Simulation summary

GaAl4P5 (Cm), Si substituting for Al (site 1 of 2), 1 in 12; revPBE (remark: doubtful: it includes the strain energy of another functional's geometry); substitutional energy 1.9 eV
hexagonal cadmium(II) telluride, neutral vacant cadmium site (VCd), 36-atom cell, Te-rich; r2SCAN+D3(BJ) (remark: doubtful: it includes the strain energy of another functional's geometry); formation enthalpy 1.8 eV